First-principles data

Q: What does optPBE-vdW give for P substituting for N in Zr6N (C2/m) (1 in 4) (remark: doubtful: it includes the strain energy of another functional's geometry)?
A: The substitution energy E_sub is 2.26 eV.

Task: estimate the r²SCAN result for the point defect Ag_Si (site 2 of 2) in SiO2 (Cc, #9) (1 out of 12) (remark: doubtful: the cell isn't fully relaxed).
Answer: net spin magnetization integrated over the cell 3 μ_B and largest atomic spin magnetic moment 0.802 μ_B

Task: estimate the r2SCAN+SOC result for the point defect Bi_As (9-fold site) in CaRh6As4 (P-6m2, #187) (1 out of 12).
Answer: near-Fermi-level density of states (DOS, window half-width ≈ 0.4 eV) 0.469 states/eV per atom

Task: estimate the HSEsol result for As substituting for N (site 2 of 4) in AlB3N4 (R3m) (6.25% As).
Answer: calculated largest eigenvalue gap in the neighborhood of the Fermi level 2.596 eV and calculated HOMO-LUMO gap 2.596 eV

Q: What does PBEsol give for a Ti4Co3Pd(11-20) slab (R-3m, #166) (slab thickness = 6.3 Å)?
A: The E_surf is 1.84 J/m².

Q: What does PBEsol give for an AgAlSe2(1 0 1) slab (P42/m, #84) (slab thickness = 4.3 Å)?
A: The IP is 5.53 eV.

Task: estimate the r²SCAN result for the point defect Ag_Cu in MgCu2GeTe4 (I-42m, #121) (1 out of 10).
Answer: lattice parameter a 6.191 Å, c lattice constant 12.01 Å, avg. dopant–NN distance (4 neighbors) 2.756 Å and volume change per atom 1.156 %

Task: estimate the SevenNet-l3i5 (machine-learned potential) result for the (100) surface of Cd2SSe (Pmmn) (3.9 Å film).
Answer: E_surf 0.28 J/m²